| crystal | symmetry | functional | softest optical mode frequency at q = 0 (negative if unstable) [cm⁻¹] |
|---|---|---|---|
| Ba4Au2AsP | P2/m | GGA-PBEsol | 22.83 |